Q: What does SCAN give for Au8WNb (space group P4/m)?
A: The volume is 16.8 Å³ per atom.

Task: estimate the BLYP result for MgTaCo6 (space group P4/mmm).
Answer: net magnetic moment 0.80 μB per atom

Task: estimate the PET-OMat-S (machine-learned potential) result for MgCa2Se3 (space group Immm).
Answer: formation energy -1.73 eV per atom

Q: What does vdW-DF2 give for Bi3ScSb2Se9 (space group P3m1)?
A: The volume is 31.2 Å³ per atom.

Q: What does DFT-r2SCAN give for CdSiCl6 (space group R-3)?
A: The elastic constant C13 is 24.49 GPa, the elastic constant C33 is 77.05 GPa, the elastic constant C44 is 20.66 GPa, the Poisson's ratio (Hill average) is 0.268, the longitudinal speed of sound in a polycrystal is 4.231 km/s and the transverse speed of sound in a polycrystal is 2.382 km/s.

Q: What does DFT-HSE06 give for FeAcLiH6 (space group P3m1) (-1% uniaxial strain parallel to [0001])?
A: The lattice constant a is 4.796 Å, the lattice constant c is 4.427 Å, the density is 5.571 g/cm³, the mean distance to the nearest neighbour is 1.746 Å, the shortest distance from Li to its first shell of neighbours is 1.973 Å and the longest distance from Li to its first shell of neighbours is 1.973 Å.

Q: What does DFT-r2SCAN give for In6GaAs7 (space group R3)?
A: The density is 5.516 g/cm³, the mean distance to the nearest neighbour is 2.577 Å, the lattice constant a is 11.30 Å, the lattice constant c is 10.47 Å and the mean distance from the As site to its 4 nearest neighbours is 2.618 Å.

Task: estimate the DFT-HSE06 result for Al5AgIrY (space group C2/m) (+1% uniaxial strain parallel to [010]).
Answer: density of states within about 0.4 eV of the Fermi level 0.278 states/eV per atom, energy relative to the unstrained cell 0.682 meV/atom and uniaxial stress, positive in tension 1.111 GPa

Task: estimate the DFT-HSE06 result for Pt6PdCoGe4 (space group Pm) (remark: doubtful: it includes the strain energy of another functional's geometry).
Answer: formation energy -0.42 eV per atom

Task: estimate the PET-OMat-S (machine-learned potential) result for TiCsSe2 (space group C2/c).
Answer: volume 37.5 Å³ per atom

Q: What does DFT-r2SCAN give for Au2SiSe2S (space group Cmc21)?
A: The mean electron effective mass is 0.59 electron masses.

Q: What does PET-OMat-S (machine-learned potential) give for AlCu4La5 (space group P4/mmm)?
A: The lowest optical phonon at the zone centre (negative if imaginary) is 30.25 cm⁻¹.